First-principles data

When the elementary step SiH2CH3* → SiHCH3* + H* over the silicon-terminated (021) facet of C49-phase TiSi2 (axis convention a < c < b) is calculated with optB88-vdW//rev-vdW-DF2 (remark: not checked against measurements), the ΔrE for separately adsorbed species is 0.02 eV.
We ran ωB97M(2)//PBE0-D3(BJ) on the gas-phase reaction Zn(NEtMe)2 → Zn(NHMe)(NEtMe) + C2H4 (remark: not checked against measurements) and found that its reaction enthalpy at 298 K is 86.0 kJ/mol.
When an O atom (bonded to 2 Ga and 1 Zn; 2.44 Å from the defect) at interstitial H (charge -1; as H on metal; nearest metals Ga at 1.7 Å, Zn at 1.8 Å, Ga at 2.2 Å, Ga at 2.6 Å and In at 3.5 Å) in a-InGaZnO (In:Ga:Zn = 1:3:6) is calculated with LAK on r2SCAN geometries (remark: such values missed their lab check; a learned potential made the glass; usually not the lowest form at this charge; the sign means little, as η is near 1), the NQCC C_Q for ¹⁷O is 4.06 MHz.
When Re on Si's site in beta-Si3N4 [P63/m] (in its lowest form at each charge) is calculated with DFT (r2SCAN) (remark: not checked against measurements), the E(0/−1) - E_VBM is 2.94 eV, the pressure coefficient of the (0/-1) transition level relative to the valence band maximum is 4 meV/GPa and the pressure coefficient of the energy separation from the (0/-1) level up to the CBM is 10 meV/GPa.
We ran RPBE on rescaled r2SCAN geometries on Cl bound to the Al vacancy in platinum dialuminide [Fm-3m, no. 225] (Cl coordination: 4 Pt + 6 Al) (remark: not checked against measurements; a lower, broken-up form of the interstitial isn't counted) and found that its vacancy trapping energy of interstitial chlorine neglecting zero-point energy (positive when trapping is favorable) is 2.32 eV and its vacancy trap binding energy for the chlorine interstitial (attraction positive, r2SCAN ZPVE included) is 2.32 eV.
When the loss of one H atom from adsorbed Hf(NH)I2 to the Hf/N-terminated HfN(100) surface, leaving HfNI2* and H* is calculated with optB88-vdW//rev-vdW-DF2 (remark: the same calculation in rev-vdW-DF2 missed its lab check; the program warned about an electronic state; the barrier may be too low, as DFT didn't follow the whole path), the activation energy (Ea) relative to the adsorbed reactant state is 0.96 eV.
We ran RPBE//rev-vdW-DF2 on H atom transfer from adsorbed CH3C(CH2)NCCH2 to the Si-terminated CoSi2(111) surface, leaving CH3C(CH)NCCH2* (remark: not checked against measurements) and found that its ΔrE for separately adsorbed species is 0.17 eV.
When gaseous ZnFBr (name: bromofluorozinc) is calculated with B2GP-PLYP-D3(BJ)//ωB97X-D3(BJ) (remark: not checked against measurements), the adiabatic ionization energy (AIE) is 11.12 eV, the vertical electron affinity is 0.34 eV, the EA_adiab is 1.06 eV and the vertical detachment energy (VDE) of the anion is 2.27 eV.
We ran DFT-PBEsol on the band of the Si-H stretch of SiH bonded to three C (4 modes per cell) at the reacting site before the step Si-H* + SiMe3(NMe2) → Si-SiMe3* + HNMe2 on H/4H-SiC(0001) (1 ML, Si on-top sites) (lateral cell size 1.0 nm²) (remark: not checked against measurements; rough, from few k-points) and found that its sum of the two in-plane components of the infrared intensity per cell is 0.0 km/mol.
When a surface Ga atom (bonded to 3 O, and to F of the adsorbate; 1.3 Å below the adsorbate-free surface's top heavy atom) beside reacted F2 (split into F (on Ga and Zn) and F (on Ga)) on amorphous InGaZnO4 with a surface OH density of 6.9 nm⁻² (coverage 0.86 × 10¹⁴ cm⁻²) is calculated with r2SCAN ΔSCF on r2SCAN+rVV10 geometries (remark: its lab check passed, but had no case like this; one small patch, and a learned potential made the glass; the surface is metastable, as it has a lower form; its calibration, in a metal, may not carry over; other products may be lower), the binding energy Eb of the gallium 2p3/2 level with respect to the vacuum level of the surface without adsorbates (calibrated to one measured line) is 1122.51 eV.
We ran optB86b-vdW on r2SCAN geometries on the V(C)^0 defect in hafnium monocarbide [Fm-3m, no. 225] (remark: not checked against measurements) and found that its E_f (diamond reference) is 1.42 eV.
When the reaction O-H* + Hf(OtBu)4 → O-Hf(OtBu)3* + tBuOH (Hf(OtBu)4 = tetrakis(tert-butoxo)hafnium) at a full inhibitor layer of acetylacetone (enol) (bound by Hacac + OH* → C5H7O2* + H2O; 3.3 per nm²) on OH-terminated amorphous HfO2 (6.7 OH nm⁻²) (lateral cell area: 1.19 nm²) is calculated with optB88-vdW//r2SCAN+rVV10 (remark: not checked against measurements; crowded by its periodic images; from a constrained structure, not a true saddle; one patch of a glass that a learned potential made), the activation barrier from the adsorbed state is 4.47 eV.
When F on O's site next to F on O's site in MgO [Fm-3m] (in its lowest form at each charge) is calculated with DD-r2SCAN (remark: not checked against measurements), the defect relaxation volume for q = 0 is 15.2 Å^3, the lower bound over defect orientations of the formation energy change per unit tensile biaxial strain in the (001) plane, defect charge 0 is -289 meV/%, the biaxial strain coefficient of the defect formation energy ((001) plane, tensile positive), highest value over all orientations, charge state 0 is -216 meV/%, the rate of change of the formation energy with uniaxial-stress tensile strain along [110], q = 0, lowest value over orientations is -176 meV/% and the strain derivative of the defect formation energy for uniaxial stress along [110] (tensile strain positive), charge state 0, maximum over defect orientations is -95 meV/%.
When an O atom (of a hydroxyl; neighbours Zn at 2.01 Å (which has 4 O), Zn at 2.09 Å (5 O), In at 2.21 Å (6 O); H at 0.974 Å; 0.97 Å from the defect) at interstitial H (charge +1; as a hydroxyl; nearest metals Zn at 2.3 Å, Zn at 2.5 Å, Zn at 2.5 Å, In at 2.6 Å and Ga at 2.7 Å) in a-InGaZnO (In:Ga:Zn = 1:1:4) is calculated with LAK with a full core hole on r2SCAN geometries (remark: such values missed their lab check; a learned potential made the glass), the oxygen K-edge absorption threshold shift ΔE relative to the same atom in the absence of the defect is 2.01 eV and the change in oxygen K-edge X-ray absorption centroid energy from that of the same atom without the defect is 1.15 eV.
We ran LAK on r2SCAN geometries on a Zn atom (neighbours O at 1.90, 1.90 and 1.95 Å; nearest metal Zn at 2.99 Å; 2.35 Å from the defect) at an O vacancy (charge +1; the missing O was bonded to 2 Ga and 1 Zn; nearest metals Ga at 1.8 Å, Zn at 2.4 Å, Ga at 3.0 Å, Ga at 3.1 Å and Ga at 3.2 Å) in non-crystalline Ga-Zn oxide of metal composition Ga:Zn = 2:1 (remark: not checked against measurements; a learned potential made the glass; the isotropic part lacks core polarization; this form is never the stable one in HSE06) and found that its ⁶⁷Zn Fermi contact coupling constant is 2.2 MHz, its ⁶⁷Zn hyperfine principal value (smallest in magnitude) is 0.5 MHz, its ⁶⁷Zn hyperfine coupling Ayy (intermediate-magnitude principal value) is 1.4 MHz and its largest-magnitude principal component of the zinc-67 hyperfine interaction is 4.6 MHz.
We ran RPBE on r2SCAN+rVV10 geometries on single vanadium adatom on suspended monolayer MoTe2 (1H polytype) without defects (remark: not checked against measurements; a trap on the path costs more to leave; assumes that the spin changes freely) and found that its trans-sheet penetration energy barrier measured from the as-landed position is 0.93 eV.
We ran DFT (r2SCAN) on the Ag(Ti) defect in titanium monocarbide [Fm-3m, no. 225] and found that its QTAIM atomic charge q(Ag) is 0.60 e, its μ(Ag) is 0.0 Bohr magnetons, its V_rel is 3.3 Å^3 and its shortest silver-carbon distance is 2.23 Å.
We ran rev-vdW-DF2 on atomic F adlayer on Si-terminated tetragonal WSi2(112) (simulation cell of 1.24 nm² in the surface plane) (remark: not checked against measurements) and found that its average formation energy per adsorbed species at 0.8 per square nanometre, relative to F2 in the gas phase is -4.48 eV, its average formation energy per adsorbed species at 2.4 per square nanometre, relative to F2 in the gas phase is -4.44 eV and its average formation energy per adsorbed species at 4.8 per square nanometre, relative to F2 in the gas phase is -4.37 eV.
When gaseous V(OH)⁺ (cation of: hydroxovanadium) is calculated with ωB97M-V//ωB97X-D3(BJ), the ground state multiplicity M is 4.
When wurtzite GaN doped with 25% Sc on the cation sites ((0001) film, 0% biaxial strain, one Ga36Sc12N48 SQS) is calculated with DFT (LDA) (remark: the same calculation in HSE06 missed its lab check), the calculated band gap (counting any defect levels) is 2.6 eV.
When the F(O) defect in tetragonal strontium titanium oxide [I4/mcm, no. 140] (charge +1, on the O site with 2 Ti at 1.96 Å and 4 Sr at 2.67 to 2.85 Å) is calculated with DFT (r2SCAN) (remark: such values missed their lab check, which had only other elements), the initial-state contribution to the Ti 2p XPS binding-energy shift from the pristine crystal, averaged over 2 atoms 2.1 Å from the defect centre is -0.11 eV, the initial-state contribution to the Sr 3d XPS binding-energy shift from the pristine crystal, averaged over 2 atoms 2.7 Å from the defect centre is 0.08 eV and the initial-state contribution to the Sr 3d XPS binding-energy shift from the pristine crystal, averaged over 2 atoms 2.9 Å from the defect centre is -0.01 eV.
We ran r2SCAN-D4//ωB97X-D3(BJ) on the gas-phase ion-pair formation e⁻ + dmp → (CH3)2NCH2CH2⁺ (rearranged) + CH2⁻ + e⁻ (parent molecule: 3-dimethylaminopropyl radical) (remark: not checked against measurements) and found that its thermodynamic energy threshold E_thr at 0 K is 8.23 eV.
We ran rev-vdW-DF2//r2SCAN+rVV10 on the reaction HCl(g) → Cl(surface) + 1/2 H2(g) on monolayer MoS2, after adsorbing 2.9 Cl per nm² (1.40 nm² cell) (remark: not checked against measurements; a rebuilt layer, which a real surface needn't reach; this coverage is unstable against its neighbours, or a lower structure was missed) and found that its average ΔE of reaction over the coverage range from zero to the present coverage is 1.40 eV.
We ran DFT (r2SCAN) on the P-decorated bcc Mo Σ3(110) twist GB (most stable site, solute coverage of 1 atom per 0.84 nm²) and found that its r_min(P–Mo) measured from the solute is 2.57 Å, its q_Bader of the P solute is -1.06 e and its Voronoi volume VV of solute P is 15.2 Å^3.